crystal & symmetry & functional & computed band-gap energy [eV] \\
\hline
lithium iridium tin carbide (Li₄Ir₃SnC) & R3 & DFT-r2SCAN & 0.0 \\
Li₃LaBi₂ intermetallic & P3̄m1 & DFT-HSE06 & 0.3 \\
BaGaGeH & P3m1 & DFT-r2SCAN & 0.6 \\
Cu2InGaSe4 & I-4 & HSEsol & 1.1 \\
AgTaCl7 & C2/m & r²SCAN+rVV10 & 0.7 \\
lutetium cadmium tin oxide (Lu₂CdSnO₆) & R3 & r²SCANh & 4.2 \\
NaTlCa2S4 & Cmmm & DFT-HSE06 & 1.4 \\
CaZrO2 & P63/mmc & r²SCANh & 1.5 \\